crystal & system & theory & remark & Rh 3d5/2 core-level binding energy relative to EF (calibrated against one experimental peak) [eV] & rhodium 3d5/2 core-electron binding energy shift (ΔCEBE) from the same level in the substrate [eV] \\
\hline
bare Rh(111) & surface Rh atom (bonded to 9 Rh, and to C and Co of the adsorbate; 0.2 Å above the adsorbate-free surface's top heavy atom; one of 2 alike) beside reacted Co(CO)3(NO) (split into C2CoNO3 (on Rh) and CO (on Rh)), coverage 1.01 per nm² & PBEsol ΔSCF on r2SCAN+rVV10 geometries & its lab check passed, but had no case like this; other products may be lower & 307.32 & 0.11 \\